Calculated properties

ωB97X-D3(BJ) run on reactant complex of the gas-phase reaction HfCp2Cl2 + cyclo[OSiH2OSiH2OSiH2] → Hf(OSiH2OSiH2OSiH2Cl)Cp2Cl, singlet; second reactant: a molecular model of a siloxane ring of three Si; surface modeled: silica finished: Si–Cl distance (bond formed in the reaction) = 3.47 Å, Mayer bond order of the new Si–Cl bond made by the reaction = 0.03
transition-state theory on r2SCAN+rVV10 run on Cu2O(100) surface bearing 5.6 bridging OH groups per nm², representing the native oxide of copper, reaction O-H* + RuCpEt(CO)2 → O-Ru(C5H5)(CO)2* + C2H6 (RuCpEt(CO)2 = dicarbonyl(cyclopentadienyl)(ethyl)ruthenium), 1.43 nm² slab cell, gas phase at 10 Pa (remark: this method missed its lab check on sticking probabilities; with estimated vibrations) finished: log10 of the site-normalized net reaction rate in s⁻¹ at 150 °C, with competing channels neglected = -12.6, log10 of the site-normalized net reaction rate in s⁻¹ at 250 °C, with competing channels neglected = -10.6, log10 of the site-normalized net reaction rate in s⁻¹ at 350 °C, with competing channels neglected = -9.2, log10 of the site-normalized net reaction rate in s⁻¹ at 450 °C, with competing channels neglected = -8.1
ωB97X-D3(BJ) run on gaseous SiOCl(OH), name: chloro(hydroxo)oxosilicon finished: center-to-ligand d_min(Si–O) = 1.508 Å, largest Si–O separation between centre and ligand = 1.615 Å, Si–Cl distance = 2.001 Å, smallest angle subtended at silicon by its chlorine and oxygen neighbours = 106 °, maximum bond angle θ(Cl-Si-O) = 127 °, angle subtended at Si by two O atoms = 128 °
rev-vdW-DF2 run on Al(CH2CHCH2)(N(CH3)2) on the Al/Ni-terminated NiAl(110) surface finished: closest Al(ads)–Ni(surf) contact = 2.40 Å, minimum Al(ads)-Al(surf) bond distance = 2.73 Å, closest N(ads)–Al(surf) contact = 2.07 Å, Al-C bond length of the adsorbed species = 2.03 Å, maximum C-C bond length within the adsorbate = 1.47 Å, Al-N bond length of the adsorbed species = 1.95 Å
ωB97X-D3(BJ) run on gaseous TiCpCl3⁺, doublet, cation of: trichloro(cyclopentadienyl)titanium finished: ∠(Cl–Ti–Cp)_min = 106 °, widest angle at titanium between chlorine and a cyclopentadienyl ring centroid = 115 °
rev-vdW-DF2 run on Ru(CO)2 on the (0001) surface of ruthenium precovered with 7.9 CO species per nm², periodic surface cell of 1.02 square nanometres (remark: an adsorbed state may be short-lived) finished: Bader charge on the adsorbate (net) = 0.11 e, change in surface work function after adsorption = 0.02 eV, highest unscaled harmonic adsorbate frequency ω_max = 2008 cm-1
DFT (PBEsol) run on wurtzite AlN with Zn on 16.7% of the cation sites and Ti on 16.7% of the cation sites, (0001) film at -1% biaxial strain, one quasi-random Al32Zn8Ti8N48 cell, single domain (remark: not checked against measurements) finished: elastic modulus C11 = 330 GPa, elastic modulus C12 = 150 GPa, elastic modulus C13 = 124 GPa, elastic modulus C33 = 303 GPa, elastic modulus C44 = 84 GPa
r2SCAN + Landauer transport run on Σ67 (337)[1-10] symmetric tilt grain boundary in rock-salt ZrN (remark: this method missed its lab check on pure metals' clean boundaries; a lower structure may exist; may not be converged) finished: area-normalized resistance = 2.14 fΩ m², R̄ = 70.6 %, Landauer G/A = 0.3307 ×10¹⁵ S/m²
LC-ωPBE-D3(BJ)/SMD//B3LYP-D4 run on aqueous-phase Si–C scission by HF in the Si(CH2SiH3)(OH)2-CH2SiH3 cluster model of SiC or SiCO, dissociative route in 1 M etchant with 3 extra explicit solvent waters (remark: this method missed its lab check; no saddle was found, so a constrained structure stands in for it) finished: free-energy change from the separated reactants to the third transition state at 25 °C (formation of the Si-F bond and transfer of 3 H) = 139.6 kJ/mol
DD-RSH-CAM run on ZnSe (zinc selenide), silicon in an interstitial position (remark: a lower state may be missing; a charge may not be stable; this method missed its lab check) finished: (−/2−) defect level above the top of the valence band = 2.93 eV, (−/2−) defect level below the bottom of the conduction band = 0.15 eV
r2SCAN-D4//ωB97X-D3(BJ) run on electron-attachment-induced fragmentation of vapor-phase GeF3Cl into GeF3⁻ and neutral Cl (remark: not checked against measurements) finished: thermochemical threshold Eth(0 K) = 0.31 eV
RPBE//rev-vdW-DF2 run on Rh(cyclo[CH2CH2CHCHCH2CHCHCH])Cp adsorbed on Rh(111) (remark: the same calculation in rev-vdW-DF2 missed its lab check; a bond is so stretched that an adsorbate may be little more than its pieces) finished: formation energy E_f with respect to solid rhodium and gaseous CH4 and H2 = 16.13 eV
r2SCAN+rVV10//rev-vdW-DF2 run on CCCCC adsorbed on the Co/Si-terminated CoSi(100) surface (remark: the same calculation in rev-vdW-DF2 missed its lab check; the slab's lower magnetic state isn't used) finished: formation energy referenced to gas-phase CH4 and H2 = 10.68 eV
RPBE at r2SCAN's lattice run on quartz (SiO2) in #154, hydrogen in an interstitial position next to a carbon-for-silicon substitution, charge -1, C1 symmetry, local vibrational mode: the 3rd highest of 6, a bend or wag of H across its bond to C finished: harmonic frequency = 1412 cm-1
r2SCAN+rVV10 run on one Al atom on free-standing monolayer 1T-TiS2 with two S vacancies, one in each face and as close as they can be, at the transition state for passing through finished: energy penalty for distorting the sheet = 0.58 eV
G₀W₀@r2SCAN + r2SCAN+rVV10 relaxation energies run on wurtzite CdS in P63mc, interstitial Ni (remark: a lower state may be missing; less sure for a partly filled d or f shell; not converged with the cell's size; not checked against measurements) finished: (+/0) defect level above the top of the valence band = 2.35 eV
transition-state theory on PBEsol with r2SCAN+rVV10's prefactor run on stepped Cu(100) with a single Cu adatom and a close-packed step having Ge at every second edge position (remark: the same calculation in r2SCAN+rVV10 missed its lab check on barriers; the added element's arrangement is assumed; the prefactor is assumed, and may be tenfold off) finished: exchange rate per path for step descent at 25 °C = 1.1e+07 s⁻¹, exchange rate per path for step descent at 100 °C = 1.4e+08 s⁻¹, exchange rate per path for step descent at 250 °C = 2.6e+09 s⁻¹, exchange rate per path for step descent at 400 °C = 1.3e+10 s⁻¹
PBE0-D3(BJ) run on gas-phase reaction PdCl2 → PdCl + Cl (remark: not checked against measurements; spin-orbit coupling is treated only roughly) finished: bond dissociation enthalpy, ΔH_298 = 226.5 kJ/mol, reaction entropy at 298 K and 1 bar = 126 J/(mol K)
r2SCAN-D4//ωB97X-D3(BJ) run on the gas-phase dissociative electron attachment e⁻ + SiMe3(NHMe) → SiMe3 + NHMe⁻ (remark: not checked against measurements) finished: thermochemical threshold Eth(0 K) = 3.75 eV
DFT (LDA) run on Mg-substituted Pbca ZrO2 (antipolar orthorhombic), Mg/(all cations) = 3.12%, compensating O vacancy site fraction = 1.56%, epitaxial constraint: polar phase (001), biaxial strain 0%, orientation of lowest energy for this phase, 1 SQS, Zr31MgO63 (remark: not checked against measurements) finished: film energy relative to the polar orthorhombic phase (Pca2_1) film = -9.4 meV per formula unit
DFT (r2SCAN) run on hafnon (HfSiO4), hydrogen in an interstitial position next to a nitrogen-for-oxygen substitution, charge +2, C1 symmetry, local vibrational mode: the highest of 4, mainly a stretch of N-H finished: Δω_harm (H→D at the defect) = -888.0 cm-1, ν(H)/ν(D) (harmonic, H → D at the defect) = 1.371, isotopic shift in harmonic frequency on replacing the defect's ¹⁴N with ¹⁵N = -6.7 cm-1
DFT (r2SCAN) run on RuAl in Pm-3m, in biaxial tension in (100), equal strains in the plane, free along its normal (remark: run without spin, though a magnetic state lies lower at the highest stress; past the first instability in r2SCAN) finished: ρv² of the softest acoustic branch as q → 0 (ε_biaxial = 12%) = 40.0 GPa, ρv² of the softest acoustic branch as q → 0 (ε_biaxial = 14%) = 31.2 GPa
optB88-vdW//rev-vdW-DF2 run on overall reaction 2 Ru(CO)5(g) + 3 SiH3N(CH3)2(g) → Ru2Si3(s) + 3 CH3NCH2(g) + 10 CO(g) + 6 H2(g) (remark: this method missed its lab check, putting depositions too far uphill) finished: reaction energy (electronic) = 7.95 eV, Gibbs reaction energy at 200 °C, all gases at 1 bar each = -1.96 eV, Gibbs reaction energy at 300 °C, all gases at 1 bar each = -3.77 eV, Gibbs reaction energy at 400 °C, all gases at 1 bar each = -5.58 eV
rev-vdW-DF2//r2SCAN+rVV10 run on Si0.5Ge0.5(100), with OH on each dimer's Si and H on its Ge, on alternate sides of the row, reaction O-H* + HfCl4 → O-HfCl3* + HCl (first ligand exchange), 1.22 nm² simulation cell (remark: r2SCAN+rVV10 missed its lab check on barriers; one random arrangement of the alloy) finished: energy barrier measured from the adsorbed state = 0.67 eV, ETS − E(separated reactants) = -0.36 eV, ΔE‡_rev (adsorbed products) = 0.41 eV, maximum uphill energy along the full pathway through desorption, from any state to any later one = 0.67 eV